NbSi2 (P6222, no. 180), Mg_i migration by r²SCAN => μ(Mg) in the lowest-energy state 0 μ_B, relaxation volume Ω_rel of the lowest-energy state 22.8 Å³, nearest magnesium-silicon separation in the lowest-energy state 2.32 Å, nearest magnesium-niobium separation in the lowest-energy state 2.55 Å
a free-standing (001) film of 6 cation layers cut from polar orthorhombic (Pca21) HfO2, polar axis c, 1×2 cell, with 2 × (OH⁻ added on the positive face and H⁺ added on the negative face), doped with 2 N for O and 1 O vacancy per 52 Å² cell, dopants in the outermost cation layer at the polarization's positive face by r²SCAN on r²SCAN+rVV10 geometries (remark: not checked against measurements; includes a lasting rearrangement of the host) => energy of solution of nitrogen from NH3, releasing H2O 2.236 eV per N
rock-salt MgO, Ti–Ga complex (Ti_Mg–Ga_Mg), charge -1, spin 1, about C2v symmetry, nucleus: O with 4 Mg at 1.90 to 2.11 Å and 1 Ti at 2.16 Å, 2.16 Å from the atom with the most spin, mean of 2 alike by DD-PBE0 on HSE06 geometries => a_iso(¹⁷O) 0.34 MHz, anisotropic ¹⁷O hyperfine coupling constant b (A∥ = a + 2b) -2.29 MHz, ¹⁷O quadrupole coupling constant 2.12 MHz, N↑ − N↓ in the atom's Voronoi cell 0.043 electrons
N in-diffusion at the ferromagnetic Ni(111) surface, 2.1 × 10¹⁴ N atoms/cm², from the preferred adsorption site to the preferred site up to 2.15 Å below the surface by RPBE + harmonic transition-state theory on rescaled rev-vdW-DF2 geometries and vibrations (remark: the same calculation in rev-vdW-DF2 missed its lab check) => log₁₀ k (T = 200 °C, k in s⁻¹) 0.1, log₁₀ k (T = 300 °C, k in s⁻¹) 2.3, log₁₀ k (T = 400 °C, k in s⁻¹) 3.9
amorphous In-Ga-Zn-O (In:Ga:Zn = 1:3:2), O atom (bonded to 2 Ga and 2 Zn; to 1 Ga and 2 Zn without the defect; 3.88 Å from the defect) at interstitial H (charge -1; as a hydroxyl; nearest metals Ga at 2.5 Å, Zn at 2.5 Å, Zn at 2.6 Å, Ga at 2.7 Å and In at 2.9 Å) by HSE06 on r²SCAN geometries (remark: such values missed their lab check; a learned potential made the glass; metals trap two of the electrons, and in HSE06 such forms are almost never as stable as charge +1; includes a lasting rearrangement of the glass) => C_Q (e²qQ/h) of ¹⁷O 2.89 MHz
clean GaAs(110) surface under +1.5% in-plane strain, reaction Ga(CH3)3(g) → Ga(CH3)2* + CH3* (dissociative adsorption; Ga(CH3)2 goes to the As atom and CH3 to the Ga atom) at two bonded surface atoms (bare Ga and bare As), 1.39 nm² simulation cell by RPBE//r²SCAN+rVV10 (remark: not checked against measurements) => adsorption energy before reaction, E(adsorbed) − E(separated) 0.18 eV, reaction energy from separated reactants to product -0.14 eV
cubic BAs (F-43m), Bi on B's site by DD-RSH-CAM (remark: a further charge may be stable) => maximum stable charge state 2 e, lower limit of the stable charge states 0.00 e
the gas-phase protolysis Ta(CH3O)2(OH)3 + H2O → Ta(CH3O)(OH)4 + CH3OH by ωB97M-V//ωB97X-D3(BJ) (remark: this method missed its lab check on activation energies; the saddle lies below the separated products) => activation enthalpy ΔH‡ at 298 K for the singlet pathway from isolated reactants -11.5 kJ/mol
pristine hexagonal La2O3(0001), C atom (bonded to 3 H and C) of intact adsorbed EtSH, coverage 0.83 × 10¹⁴ cm⁻² by r²SCAN ΔSCF on r²SCAN+rVV10 geometries (remark: not checked against measurements; at best metastable, as a reacted form is lower) => initial-state part of the C 1s shift (relative to C bonded to 3 H and C in gaseous EtSH) 0.29 eV
a-GaZnO (Ga:Zn = 1:1), O atom (bonded to 1 Ga and 2 Zn; 2.94 Å from the defect) at an O vacancy holding one H (charge +1; as H on metal; the missing O was bonded to 1 Ga and 2 Zn; nearest metals Ga at 1.7 Å, Zn at 2.0 Å, Zn at 2.2 Å, Zn at 2.9 Å and Zn at 3.8 Å) by LAK on r²SCAN geometries (remark: such values missed their lab check; a learned potential made the glass) => C_Q (e²qQ/h) of ¹⁷O 4.56 MHz
gas-phase dissociative electron attachment e⁻ + Co(CO)2(NO)(NMe3) → Co(CO)2(NO)⁻ + NMe3 by PBE0-D3(BJ)//ωB97X-D3(BJ) (remark: not checked against measurements) => thermochemical threshold Eth(0 K) -0.67 eV
amorphous In-Ga-Zn oxide (In:Ga:Zn = 2:3:1), O atom (bonded to 1 In and 2 Ga; to 2 In and 2 Ga without the defect; 2.19 Å from the defect) at an O vacancy holding two H (charge 0; as two H on metals; the missing O was bonded to 2 In and 2 Ga; nearest metals Ga at 2.2 Å, In at 2.3 Å, In at 2.4 Å, Ga at 2.5 Å and In at 3.4 Å) by r²SCAN (remark: such values missed their lab check; a learned potential made the glass) => C_Q (e²qQ/h) of ¹⁷O 5.77 MHz, quadrupole asymmetry parameter η 0.38
rutile GeO2 (P42/mnm) with F/(F+O) = 2.08% (1.5×10²¹ cm⁻³), without spin-orbit coupling, periodic arrangement of neutral dopant atoms, undoped bulk r2SCAN cell dimensions by LAK on r²SCAN geometries (remark: the same calculation in HSE06 missed its lab check) => BM shift (undoped host, RBA, same electron density n) 1.502 eV, m*_opt (undoped host, rigid bands, same electron concentration) 0.490 mₑ, unscreened plasma frequency ħω_p (rigid-band model of the undoped host, same electron density) 2.05 eV
near-interface N_O in an a-HfO2/a-In3GaZn2O8 stack, at a depth of 6.4 Å in amorphous In3GaZn2O8 from interface 1, with 1 Ga, 2 In and 1 Zn nearest neighbors by HSE06 (remark: one site in one model; a metastable level; the glass itself may hold the carrier; includes a wider rearrangement of the stack; this method missed its lab check) => thermodynamic transition level ε(+2/0) relative to the valence band maximum of amorphous In3GaZn2O8 1.94 eV, thermodynamic transition level ε(+1/0) relative to the valence band maximum of amorphous In3GaZn2O8 1.46 eV, conduction band minimum of amorphous In3GaZn2O8 minus the (+1/0) charge transition level 0.80 eV, thermodynamic transition level ε(+1/0) relative to the valence band maximum of amorphous HfO2 1.62 eV, conduction band minimum of amorphous HfO2 minus the (+1/0) charge transition level 3.93 eV
AlN(10-10) with 1 ML OH atop surface Al and 1 ML H atop surface N (one per site), band of the Al-O stretch of OH bonded to Al and Hf (one mode per cell) at the reacting site after the step O-H* + HfCl4 → O-HfCl3* + HCl, slab model with a cell area of 0.9 nm² by r²SCAN+rVV10 (remark: the product may have lower forms) => harmonic wavenumber 716 cm⁻¹, harmonic wavenumber after deuteration (H → D) 691 cm⁻¹
interstitial H atom near the interface of Si3N4 with GaN(1-100), 1.3 Å deep in the amorphous Si3N4 measured from interface #2, number of bonds: 1 to N for charge +1 e, 1 to Si for charge -1 e by TASK (remark: one site in one model; one charge is only metastable; its depth differs with its charge; the same calculation in HSE06 missed its lab check) => thermodynamic charge transition level ε(+1/-1) referenced to the GaN valence band maximum 3.30 eV
amorphous In-Ga-Zn-O (In:Ga:Zn = 4:1:1), In atom (bonded to 6 O; 2.46 Å from the defect) at interstitial H (charge -1; as a hydroxyl; nearest metals In at 2.5 Å, In at 2.5 Å, Zn at 2.5 Å, In at 2.8 Å and In at 3.0 Å) by r²SCAN (remark: not checked against measurements; a learned potential made the glass; metals trap two of the electrons, and in HSE06 such forms are almost never as stable as charge +1; includes a lasting rearrangement of the glass; without the cell's charged background, about 0.2 eV higher per unit of positive charge; with the core hole its sign may differ) => initial-state In 1s core-level shift (CLS) from the mean In binding energy in the defect-free film 0.37 eV, initial-state indium 1s core-electron binding energy minus that of the same atom without the defect 0.31 eV
the first transition state in the aqueous cleavage of the Si-Si bond of SiH2-SiH2 in the ring SiH2(SiH2)5 (a cluster model of amorphous silicon) by F⁻, 3 further explicit waters, etchant at 1 mol/L, associative path; at this point: Si-F forms by ωB97M-V/SMD//B3LYP-D4 => Si(central)–Si(leaving) Wiberg index 0.98, q_IAO(central Si) 0.42 e, IAO charge on the leaving Si 0.19 e, Si-F WBO (bond being formed) 0.18
a-GaZnO (Ga:Zn = 1:2), Zn atom (bonded to 4 O at 1.89 to 2.03 Å), defect-free, melt-quenched sample 4 by r²SCAN with semicore states (remark: such values missed their lab check; a learned potential made the glass) => C_Q(⁶⁷Zn) -22.2 MHz
reaction Ru(C2H5)Cp(CO)2* → Ru(C2H4)Cp(CO)2* + H* on Ru(10-15) precovered with 11.8 H per nm², periodic surface cell of 1.69 square nanometres by RPBE//rev-vdW-DF2 (remark: the barrier may be too high, as the path starts above the reactants' lowest state; the reactant is unbound in this method, so this means little) => forward activation barrier from the adsorbed reactant 1.50 eV
ordered Hf0.5Zr0.5O2 (Pc, no. 7), Ti–Al complex (Ti_Hf–Al_Hf), polar orthorhombic phase, Hf and Zr in alternate (001) planes, charge -2, spin 1/2, about C1 symmetry, nucleus: O with 1 Ti at 2.07 Å, 1 Zr at 2.10 Å and 1 Hf at 2.13 Å, 2.07 Å from the atom with the most spin by r²SCAN on HSE06 geometries => ¹⁷O quadrupole coupling constant 1.75 MHz, N↑ − N↓ in the atom's Voronoi cell 0.016 electrons
OH- and H-passivated Si(100)-2×1 (one of each per dimer, OH lining one side of the row and H the other), intact adsorbed AlMeCl2, coverage 0.85 × 10¹⁴ cm⁻² by r²SCAN on r²SCAN+rVV10 geometries (remark: the surface is metastable, as it has a lower form) => adsorption-induced vacuum level shift ΔE_vac (relative to the surface without adsorbate) 0.51 eV
CoO(100) at zero adsorbate coverage, reaction CoCl2(PMe3)* + 2 H* (on O) → Co vacancy holding 2 H + CoCl2(PMe3)(g) at a top Co atom (originally bonded to 5 O), in-plane supercell area: 1.42 nm2 by r²SCAN+rVV10 (remark: not checked against measurements; a structure isn't fully relaxed; another spin state is close in energy; includes a rearrangement of the surface) => ΔE_des of the etch product 3.24 eV
reaction CN* → C* + N* on Si-terminated HfSi(210) (axes b < c < a) by rev-vdW-DF2 (remark: this method missed its lab check; the surface itself rearranges) => forward activation barrier from the adsorbed reactant 0.79 eV
Mo(211) + 1.0 Br/nm² (adsorbed on the bare surface), reaction Br(g) → Br(surface), in-plane supercell area: 0.97 nm2 by rev-vdW-DF2//r²SCAN+rVV10 (remark: r2SCAN+rVV10 missed its lab check; r2SCAN+rVV10's magnetism here may be an artefact) => average ΔE of reaction over the coverage range from zero to the present coverage -4.24 eV
PtAl2 (Fm-3m), fluorite-type structure, under a constant hydrostatic pressure of 8 GPa, in tension along [100], other stresses relaxed, stress and strain counted from the hydrostatic state by r²SCAN (remark: past the first instability in r2SCAN) => d_min(Al–Al) at peak stress (neighbor pairs of the unstrained lattice) 2.49 Å, largest separation of initially neighboring aluminum atoms at the highest stress reached 4.57 Å, shortest Pt–Al bond length at peak stress among bonds present in the unstrained crystal 2.88 Å, length of the longest original Pt–Al bond at the stress maximum 2.88 Å
β-Ga2O3 (C2/m), F on O's site next to Mg on Ga's site, charge +1, spin 1/2, on the O site with 3 Ga at a mean 1.91 Å and the Ga site with 6 O at a mean 2.00 Å, about C1 symmetry, nucleus: O with 2 Ga at 1.92 to 2.11 Å and 1 Mg at 2.13 Å, with the most spin by HSE06 => local p-channel spin population (PAW-sphere projection) 0.696 electrons
fcc Pt, diffusion of the Al_Pt-V_Pt complex, path: the lowest for long-range travel by PBEsol (remark: this method missed its lab check) => minimum eigenvalue of ΔPij = Pij(saddle) − ⟨Pij(ground state)⟩, averaged over orientations, P being the elastic dipole tensor (positive for expansion) 0.8 eV, intermediate principal value of the saddle-point elastic dipole tensor relative to the orientation-averaged ground state (positive = expansive) 1.7 eV, largest principal value of the saddle-point elastic dipole tensor relative to the orientationally averaged ground-state dipole tensor (positive for lattice expansion) 9.1 eV
the reaction Rh(C2H4)2(acac)* → Rh(C2H4)2* + acac* on Rh(111) precovered with 1.3 acac per nm², 1.57 nm² cell, acac: acetylacetonate by RPBE//rev-vdW-DF2 => transition-state energy relative to that on the clean surface, both referenced to the gas phase 0.75 eV
zinc-blende InP (F-43m, no. 216), Cd–C complex (Cd_In–C_P), charge -1, spin 1/2, about C3v symmetry, nucleus: C with 3 In at 2.23 Å, part of the defect and with the most spin by HSE06 => A(¹³C) principal value (smallest in magnitude) 21.9 MHz, middle principal component of the carbon-13 HFC tensor (ordered by magnitude) 21.9 MHz, A(¹³C) principal value (largest in magnitude) 180 MHz, core-polarization contribution to the ¹³C isotropic hyperfine coupling constant -64.7 MHz
alpha-cristobalite SiO2 (101) surface, single silanol coverage 4.9 /nm², reaction O-Ni(iPr-amd)* + H2S → O-Ni(SH)* + HiPr-amd (co-reactant's ligand exchange; following O-H* + Ni(iPr-amd)2 → O-Ni(iPr-amd)* + HiPr-amd; the grafted Ni is bonded to one O and one OH of the surface; iPr-amd = N,N'-diisopropylacetamidinato), 1.63 nm² simulation cell by ωB97M-V//r²SCAN+rVV10 (remark: r2SCAN+rVV10 missed its lab check on barriers; a lower path may exist; a spin crossing wasn't calculated; the reference surface isn't in its lowest form; the reference surface relaxed to a lower form) => activation energy from the adsorbed state 0.92 eV, ΔETS with reactants at infinite separation as reference 0.56 eV, barrier for the back reaction of the adsorbed products 1.23 eV, overall kinetic barrier for reaction and desorption (largest cumulative climb between any state and a later one) 1.09 eV
an extra Y atom in organosilicate glass (SiCOH) with CH2 as a quarter of its bridges, mean over cells' lowest sites by r²SCAN (remark: not checked against measurements; the glass is a bond-switching model) => (3+/+) transition level above the valence band 1.23 eV, (+/0) donor level above the valence band 4.19 eV